DFT results

When P42/nmc tetragonal HfO2, Sr on 3.12% of cation sites, compensating O vacancies on 1.56% of O sites (Hf31SrO63 SQS supercell, one configuration, matched to the polar phase's (111) plane at +1% biaxial strain, own lowest-energy orientation) is calculated with r2SCAN+rVV10 (remark: the tetragonal cell is distorted, and is tetragonal only on average), the Sr effective coordination number is 7.8, the average bond length of Sr is 2.532 angstrom, the Hf effective coordination number is 6.6, the average bond length of Hf is 2.131 angstrom, the O effective coordination number is 3.3 and the average bond length of O is 2.135 angstrom.
When Sr-doped antipolar orthorhombic Pbca ZrO2 with 3.12% Sr on the cation sites and 1.56% charge-compensating O vacancies on the O sites (Zr31SrO63 SQS supercell, one configuration, matched to the polar phase's (111) plane at -1% biaxial strain, own lowest-energy orientation) is calculated with r2SCAN+rVV10, the Sr effective coordination number is 6.2, the average bond length of Sr is 2.447 angstrom, the Zr effective coordination number is 6.7, the average bond length of Zr is 2.141 angstrom, the O effective coordination number is 3.4 and the average bond length of O is 2.141 angstrom.